Calculated properties

We ran PBE on PtNi3Si4 (space group Pm, no. 6) and found that its formation enthalpy is -0.53 eV/atom.
We ran PBE+D3(BJ) on zirconium(I) chloride (space group R-3m, no. 166) and found that its formation enthalpy is -1.38 eV/atom. Measurements on ZrCl (R-3m) find a formation enthalpy of -63 kcal/mol (single crystal, 298.15 K).